Computed values

An O atom (neighbours Ga at 1.81 Å (which has 4 O), Zn at 1.87 Å (3 O), Zn at 1.98 Å (4 O)) in InGaZnO4 (amorphous, low density, 5.24 g/cm³) (defect-free, melt-quenched sample 6, broadened by 1 eV, energy scale aligned to the experimental peak of ZnO) was studied in r²SCAN with a full core hole (remark: such values missed their lab check; a learned potential made the glass), where its leading-edge position of the O K-edge XAS at σ_abs = 0.25 Mb equals 532.08 eV, its centroid energy of the O K-edge absorption spectrum between 528 and 548 eV equals 538.48 eV, its oxygen K-edge absorption peak energy (1st of 2 peaks) equals 534.3 eV and its E_peak (O K-edge XAS, 2nd of 2 peaks) equals 536.1 eV.